Calculated properties

## vacuum-separated HfO2 (001) slab containing 6 cation planes and constructed from the non-centrosymmetric orthorhombic structure (space group Pca2_1), polar axis c, with 1 × (O replaced by NH) on each face per 26 Å² cell, faces named by its polarization as cut
PBEsol on r2SCAN+rVV10 geometries results
remark: not checked against measurements; the film left that phase as it relaxed, and what it became depends on the search
surface excess energy per unit area, averaged over the top and bottom surfaces and referenced to the crystal and free NH3 and H2O at 0 K: 2.150 J m-2
energy measured from bulk monoclinic (P21/c) and reservoirs of free NH3 and H2O at 0 K: 645.9 meV per cation

## vacuum-separated Hf0.5Zr0.5O2 (111) slab containing 5 cation planes and constructed from the non-centrosymmetric orthorhombic structure (space group Pca2_1), polar axis c, Hf and Zr in alternate planes, with 2 × (O replaced by 2 F) on each face per 45 Å² cell
LDA on r2SCAN+rVV10 geometries results
remark: not checked against measurements; includes the effect of the field from its faces' net charge
surface excess energy per unit area, averaged over the top and bottom surfaces and referenced to the crystal and free HF and H2O at 0 K: 0.044 J m-2
energy measured from bulk monoclinic (P21/c) and reservoirs of free HF and H2O at 0 K: 55.7 meV per cation
ΔE_rxn per O exchanged for 2 F (clean-slab reference, HF consumed, H2O formed, negative if favored): -2.190 eV

## vacuum-separated ZrO2 (001) slab containing 6 cation planes and constructed from the non-centrosymmetric orthorhombic structure (space group Pca2_1), polar axis c, with 2 × (O replaced by 2 F) on each face per 27 Å² cell, faces named by its polarization as cut
PBEsol on r2SCAN+rVV10 geometries results
remark: not checked against measurements; the film left that phase as it relaxed, and what it became depends on the search
surface excess energy per unit area, averaged over the top and bottom surfaces and referenced to the crystal and free HF and H2O at 0 K: -1.394 J m-2
energy measured from bulk monoclinic (P21/c) and reservoirs of free HF and H2O at 0 K: -334.7 meV per cation
ΔE_vac (P+ surface minus P− surface): 0.00 eV